Computed values

formula; symmetry; system; theory; net magnetization [μ_B/atom]
Cr2AgTe4; Fd-3m; +1% (001) biaxial strain; SCAN; 0.78
RhCo2Ni; P4/mmm; -; r²SCAN; 1.37
Cr2OSe; P-4m2; spins alternating (100) planes; PBE; 0.00
WFeCu2Sb2; P4mm; +1.5% uniaxial strain along [110]; PBEsol; 0.00
NbNi3; Pm-3m; at 7.5 GPa; RPBE; 0.16
CuMnSb; I-4m2; biaxially strained by +2% in the (001) plane, cell otherwise fixed; PBE; 0.00
NdAuAl; P63/mmc; -; r2SCAN+D3(BJ); 1.17
Fe6CoPt; P4/mmm; +1.6% biaxial strain in the (100) plane; PW91; 2.26
MnCoNi2; Pmmm; +1% uniaxial strain along [100], other dimensions held; PBEsol; 0.00
Ge2FeVO6; C2/c; -; PBE+U; 0.00
CdMn2O3; C2/m; FM; AM05; 1.65
Mn3GaN; Pm-3m; +1.8% shear strain between [110] and [001]; PBE; 0.59